Task: estimate the HSE06-D3(BJ)//r2SCAN+rVV10 result for an inhibitor layer of butanal (bound by butanal + H* → C4H9O*) on Si(100)-(2×1) with H-Si-Si-H surface dimers (one H per dimer atom) (1.18 nm² cell) (remark: r2SCAN+rVV10 missed its lab check on layers' densities and losses; this layer may not form).
Answer: coverage-dependent reaction energy per added molecule (0 to 0.8 molecules per nm²) -1.95 eV, coverage-dependent reaction energy per added molecule (0.8 to 1.7 molecules per nm²) -1.93 eV, coverage-dependent reaction energy per added molecule (1.7 to 2.5 molecules per nm²) -2.03 eV, coverage-dependent reaction energy per added molecule (2.5 to 3.4 molecules per nm²) -2.05 eV, coverage-dependent reaction energy per added molecule (3.4 to 4.2 molecules per nm²) -1.88 eV and coverage-dependent reaction energy per added molecule (4.2 to 5.1 molecules per nm²) -2.04 eV

Task: estimate the r2SCAN+rVV10 result for the ligand transfer F* + SiHCl(CH3)2 → Cl* + SiHF(CH3)2, which hands Cl to a top Al atom (originally bonded to 6 F) on sixfold-coordinated site on the α-AlF3 (01-12) surface (1.92 nm² cell) (remark: the saddle may be that of another motion).
Answer: zero-point correction to the activation barrier from the adsorbed state -0.02 eV and zero-point correction to the apparent activation barrier, measured from the separated reactants 0.02 eV

Task: estimate the detailed balance with unit sticking on rev-vdW-DF2 result for SiHI3 on Ni/Si-terminated NiSi(111) (remark: this method missed its lab check on binding energies).
Answer: lg(k_des/s⁻¹) at T = 200 °C 8.9, lg(k_des/s⁻¹) at T = 300 °C 10.2 and lg(k_des/s⁻¹) at T = 400 °C 11.1

Task: estimate the transition-state theory on ωB97M-V//r2SCAN+rVV10 result for MoO2Cl2 adsorbed on a full inhibitor layer of butanethiol (bound by BuSH → C4H9S* + H*; 0.7 per nm²) on dried amorphous SiO2, with strained, exposed Si and 1.4 free OH per nm² (1.45 nm² cell, gas at 10 Pa) (remark: not checked against measurements; one patch of a glass that a learned potential made; the slab has a lower form; with estimated vibrations).
Answer: log10 of the equilibrium site occupancy (fraction of sites) by the intact molecule at 400 °C, neglecting reactions -7.8

Q: What does RPBE//rev-vdW-DF2 give for the reaction TiHCpCl2* + H* → TiCpCl2* + H2* on Al-terminated γ-TiAl(110) (remark: may include the slab's own magnetism; only an estimate, as no saddle converged)?
A: The transition-state energy relative to the separately adsorbed reactants is 1.03 eV.

Q: What does r2SCAN give for an In atom (neighbours O at 2.07, 2.10, 2.13 and 2.22 Å; H at 1.94 Å; nearest metal In at 3.30 Å; 1.94 Å from the defect) at an O vacancy holding two H (charge +2; as one H on metal and a hydroxyl; the missing O was bonded to 4 In; nearest metals In at 2.0 Å, In at 2.1 Å, In at 2.7 Å, In at 2.8 Å and In at 3.8 Å) in amorphous In2O3 (remark: not checked against measurements; a learned potential made the glass; without the cell's charged background, about 0.2 eV higher per unit of positive charge; with the core hole its sign may differ)?
A: The In 1s XPS binding energy shift (initial-state approximation) referenced to the mean of all In sites in the defect-free film is 0.65 eV and the In 1s binding energy shift in the initial-state approximation, relative to the same atom without the defect is 0.74 eV.

Q: What does B3LYP-D4/C-PCM give for the transition state in the aqueous cleavage of the Ga-N bond of GaCl2(H2O)-NH2 (a cluster model of GaN) by OH⁻ (3 further explicit waters, etchant at 1 mol/L, hydrolysis; at this point: Ga-N breaks)?
A: The r(Ga–N_leaving) is 2.884 angstrom and the magnitude of the imaginary frequency ν‡ is 151 cm⁻¹.

Task: estimate the r2SCAN+rVV10 result for an O atom (bonded to Ru, and to Ti of the surface; one of 4 alike) of intact adsorbed RuO4 on TiN(100) (clean surface) (coverage 0.86 per nm²) (remark: partly dissociated, with a bond stretched by over 18%).
Answer: internuclear distance of the oxygen-ruthenium bond 2.05 angstrom, interatomic distance of the O-Ti bond (adsorbate to substrate) 1.73 angstrom and height along the surface normal, measured from the adsorbate-free slab's topmost heavy atom 2.0 angstrom

Q: What does LDA give for antipolar orthorhombic (Pbca) HfO2 with Ce on 12.5% of the cation sites, with the dopants clustered on neighbouring sites (stress-free, Hf28Ce4O64 cell)?
A: The shortest axis of the pseudocubic unit cell is 5.011 angstrom, the intermediate pseudocubic lattice parameter is 5.057 angstrom and the longest pseudocubic lattice parameter is 5.210 angstrom.

Q: What does PBEsol ΔSCF on r2SCAN geometries give for a Si atom (bonded to 4 O at 1.60 to 1.62 Å; 5.2 Å into the amorphous SiO2 from the electrode's outer plane) in a stack of Mo(110)/a-SiO2/Mo(110) MIM structure with 1.8 added oxygen atoms per nm² (remark: atoms' shifts narrowly missed their lab check; one small model of the interface; the stack has a lower, rebuilt form; the oxide's binding energies are probably too high)?
A: The Si 2p BE (vs. E_F, calibrated to one measured line) is 103.42 eV.

Q: What does transition-state theory on RPBE with PBEsol's prefactor give for an isolated Ru adatom on Ru(0001) with in-surface In at a concentration of 1/4 ML (remark: not checked against measurements; the added element's arrangement is assumed)?
A: The site-to-site jump frequency per path along the easiest direction at 25 °C is 5.1e-10 s⁻¹, the site-to-site jump frequency per path along the easiest direction at 100 °C is 1.2e-05 s⁻¹, the site-to-site jump frequency per path along the easiest direction at 250 °C is 1.2 s⁻¹ and the site-to-site jump frequency per path along the easiest direction at 400 °C is 730 s⁻¹.

Q: What does B2GP-PLYP-D3(BJ)//ωB97X-D3(BJ) give for the process e⁻ + FeF2(CO)3 → FeF2(CO)2⁻ + CO (DEA, gas phase) (remark: not checked against measurements; a ground state's spin is unsure)?
A: The thermodynamic energy threshold E_thr at 0 K is -1.36 eV.

Q: What does r2SCAN give for an O atom (bonded to 3 In and 1 Zn; to 2 In and 2 Zn without the defect; 3.70 Å from the defect) at interstitial H (charge -1; as a hydroxyl; nearest metals Zn at 2.5 Å, Zn at 2.5 Å, Zn at 2.7 Å, In at 2.9 Å and Zn at 3.1 Å) in a-InZnO (In:Zn = 1:2) (remark: not checked against measurements; a learned potential made the glass; it may ionize in a larger cell; metals trap two of the electrons, and in HSE06 such forms are almost never as stable as charge +1; includes a lasting rearrangement of the glass; without the cell's charged background, about 0.2 eV higher per unit of positive charge; with the core hole its sign may differ)?
A: The O 1s XPS binding energy shift (initial-state approximation) referenced to the mean of all O sites in the defect-free film is -0.48 eV and the O 1s binding energy shift in the initial-state approximation, relative to the same atom without the defect is -0.45 eV.

Task: estimate the B2GP-PLYP-D3(BJ)//ωB97X-D3(BJ) result for the gas-phase dissociative electron attachment e⁻ + GeCl3(NHMe) → GeCl2(NHMe)⁻ + Cl (remark: not checked against measurements).
Answer: thermodynamic energy threshold E_thr at 0 K 0.79 eV

Task: estimate the RPBE//rev-vdW-DF2 result for the reaction 3 [AlCl3]2(g) + 1/2 [ScI3]2(g) + 6 H2(g) → Al3Sc(s) + 3 AlCl2I(g) + 12 HCl(g) (remark: this method missed its lab check, putting depositions too far uphill).
Answer: ΔE_elec of reaction 14.72 eV, free energy of reaction, ΔG_r, at 200 °C and a partial pressure of 1 bar for each gas 10.50 eV, free energy of reaction, ΔG_r, at 300 °C and a partial pressure of 1 bar for each gas 9.65 eV and free energy of reaction, ΔG_r, at 400 °C and a partial pressure of 1 bar for each gas 8.82 eV

Task: estimate the r2SCAN+rVV10 result for a polar o-phase (Pca21) ZrO2 (111) film with 5 layers of metal ions and vacuum on both sides (polar axis c, with 1 NH3 taken up on each face per 46 Å² cell) (remark: not checked against measurements).
Answer: interplanar spacing of cation planes 1 and 2, indexed from the surface the polarization points toward 2.926 angstrom, interplanar spacing of cation planes 2 and 3, indexed from the surface the polarization points toward 2.988 angstrom, interplanar spacing of cation planes 3 and 4, indexed from the surface the polarization points toward 2.988 angstrom and interplanar spacing of cation planes 4 and 5, indexed from the surface the polarization points toward 2.974 angstrom

Q: What does r2SCAN give for rhodium substituting for carbon (Rh(C)) in 4H-silicon carbide (P63mc) (on the 2a site with 4 Si neighbours at a mean 1.89 Å)?
A: The unpaired electron count at charge +1 is 0.0, the unpaired electron count at charge 0 is 1 and the unpaired electron count at charge -1 is 0.0.

Q: What does rev-vdW-DF2//r2SCAN+rVV10 give for SiMe3(OMe) adsorbed on β-Si3N4(0001) with 6.0 F and 6.0 NH per nm² (coverage 0.67 per nm², intact) (remark: not checked against measurements)?
A: The ΔE_ads (negative means binding) is -0.43 eV.

Task: estimate the r2SCAN+rVV10 result for a shorted capacitor of polar (Pca21) HfO2 (001) between Mo-ended MoN(0001) electrodes (8 cation planes thick, NiAs-type MoN strained to fit the film, abrupt single-domain model, polarization counted from cubic fluorite) (remark: the same calculation in HSE06 missed its lab check; the electrode is strained by up to 5.7%).
Answer: electron barrier Φ_e at the interface with negative bound polarization charge 1.73 eV, φ_Bn at the interface where P points from the film into the electrode 2.16 eV, hole barrier height for polarization directed away from the interface 3.26 eV and hole injection barrier at the electrode to which the polarization points 2.83 eV

Task: estimate the r2SCAN result for wurtzite Al0.75Sc0.25N carrying Be on the cation sublattice at 2.08% site occupancy and O on the anion sublattice at 2.08% site occupancy (stress-free, one quasi-random Al35Sc12BeN47O cell).
Answer: v_L along c at constant D 9.34 km s⁻¹

Task: estimate the PBE0-D3(BJ) on r2SCAN+rVV10 geometries result for the reaction Si-Si + NH3 → Si-NH2 + H-Si of one molecule with one Si-Si bond in amorphous SiOₓ with x = 1.5 (modelled as Si44O66) (lowest found in a search over such bonds) (remark: the same calculation in r2SCAN+rVV10 missed its lab check on reaction energies; the glass is a bond-switching model).
Answer: energy of reaction from the separated gas molecule and glass, negative when energetically favored -1.57 eV

Q: What does LAK on r2SCAN geometries give for an O atom (bonded to 1 In, 2 Ga and 1 Zn; 2.74 Å from the defect) at interstitial H (charge +1; as a hydroxyl; nearest metals Ga at 2.5 Å, Ga at 2.5 Å, In at 2.7 Å, In at 2.7 Å and In at 3.0 Å) in amorphous InGaZnO4 (cooled at 3 K/ps) (remark: such values missed their lab check; a learned potential made the glass)?
A: The NQCC C_Q for ¹⁷O is 1.47 MHz.

Task: estimate the transition-state theory on ωB97M-V//r2SCAN+rVV10 result for the reaction O-H* + AlMe2Cl → O-AlMeCl* + CH4 (first ligand exchange) on amorphous Ta2O5 with 4.7 OH per nm² (1.27 nm² cell) (remark: r2SCAN+rVV10 missed its lab check on barriers; one patch of a glass that a learned potential made; other bonds change too).
Answer: log10(k/s⁻¹) from the adsorbed state at 100 °C 2.7, log10(k/s⁻¹) from the adsorbed state at 200 °C 4.8, log10(k/s⁻¹) from the adsorbed state at 300 °C 6.1 and log10(k/s⁻¹) from the adsorbed state at 400 °C 7.0

Q: What does HSE06 give for hexagonal ScCd3 (P63/mmc) (r2SCAN structure)?
A: The ⟨v_F⟩ is 6.87 ×10⁵ m/s.

Task: estimate the r2SCAN on r2SCAN+rVV10 geometries result for a C atom (bonded to 3 H and N; one of 2 alike) of gaseous 1-dimethylamino-2-methyl-2-propanol (Hdmamp) (isolated molecule).
Answer: ground-state q_Bader(C) 0.46 e and Q_Bader of C (final state, incl. core-hole charge) -0.72 e

Task: estimate the r2SCAN on r2SCAN+rVV10 geometries result for a surface Ru atom (bonded to 6 Al and 4 Ru, and to C and Si of the adsorbate; 0.2 Å above the adsorbate-free surface's top heavy atom) beside reacted SiHMe3 (split into C2H6Si (on Ru), H (on Ru) and CH3 (on Ru)) on RuAl(110) (clean surface) (coverage 1.00 per nm²) (remark: other products may be lower).
Answer: ground-state q_Bader(Ru) -1.49 e and Q_Bader of Ru (final state, incl. core-hole charge) -1.41 e

Q: What does HSE06 give for P-for-N substitution in a suspended h-BN monolayer (remark: the electrons may not be bound; such values missed their lab check)?
A: The acceptor ionization energy (0/-) is 5.98 eV and the ε(0/-1) − E_vac is -0.59 eV.

Task: estimate the HSE06 result for ruthenium substituting for hafnium (Ru(Hf)) in m-hafnium dioxide (charge -3, spin 1/2, about C1 symmetry, nucleus: O with 2 Hf at 1.93 to 1.94 Å, 3.13 Å from the atom with the most spin) (remark: this charge is never the stable one).
Answer: ¹⁷O isotropic hyperfine coupling constant -2.63 MHz, anisotropic part b of the ¹⁷O hyperfine interaction (A∥ = a_iso + 2b) -0.90 MHz, ¹⁷O nuclear quadrupole coupling e²Qq/h 1.33 MHz, EFG asymmetry parameter η 0.56, integrated spin magnetization in the atom's Voronoi volume 0.006 electrons and local p-channel spin population (PAW-sphere projection) 0.003 electrons

Q: What does LDA give for polar orthorhombic (Pca21) Hf0.5Zr0.5O2 with Ca on 6.25% of the cation sites and compensating vacancies on 3.12% of the O sites ((111) film at +2% biaxial strain, one quasi-random Hf15Zr15Ca2O62 cell, single domain, axis 1 the long one and 3 along the polarization as counted from fluorite) (remark: not checked against measurements)?
A: The elastic constant C44 is 73 GPa, the elastic constant C55 is 63 GPa and the elastic constant C66 is 90 GPa.

Task: estimate the r2SCAN result for a Zn atom (bonded to 4 O; 2.74 Å from the defect) at interstitial H (charge -1; as H on metal; nearest metals Zn at 1.7 Å, Zn at 1.9 Å, In at 2.2 Å, Zn at 2.7 Å and Ga at 3.5 Å) in amorphous In-Ga-Zn-O (In:Ga:Zn = 1:1:2) (remark: not checked against measurements; a learned potential made the glass; usually not the lowest form at this charge; without the cell's charged background, about 0.2 eV higher per unit of positive charge; with the core hole its sign may differ).
Answer: Zn 1s XPS binding energy shift (initial-state approximation) referenced to the mean of all Zn sites in the defect-free film 0.29 eV and Zn 1s binding energy shift in the initial-state approximation, relative to the same atom without the defect -0.06 eV

Task: estimate the HSE06 ΔSCF on r2SCAN geometries result for an In atom (neighbours O at 2.06, 2.07, 2.10 and 2.15 Å; H at 1.87 Å; nearest metal In at 3.32 Å; 1.87 Å from the defect) at an O vacancy holding one H (charge -1; as H on metal; the missing O was bonded to 3 In and 1 Ga; nearest metals Ga at 1.6 Å, In at 1.7 Å, In at 2.3 Å, In at 2.5 Å and Ga at 3.7 Å) in amorphous In-Ga-Zn-O (In:Ga:Zn = 3:2:1) (remark: not checked against measurements; a learned potential made the glass; it may ionize in a larger cell; metals trap two of the electrons, and in HSE06 such forms are almost never as stable as charge +1; without the cell's charged background, about 0.2 eV higher per unit of positive charge).
Answer: ΔE_B(In 3d) with respect to the pristine-film In average -0.06 eV

Task: estimate the HSE06 on r2SCAN geometries result for InAs:Si (F-43m, N_Si = 5.6×10²⁰ cm⁻³, 3.12% of In sites) (periodic array of neutral dopants, at the undoped r2SCAN+rVV10 lattice, no spin-orbit coupling) (remark: not checked against measurements).
Answer: Fermi velocity relative to that of the undoped band, corrected for supercell zone folding 0.97, band-unfolding weight on the Fermi surface 81 %, Si contribution to the band at the Fermi level 2.8 % and contribution of the replaced host atom to the band at the Fermi surface before doping 1.9 %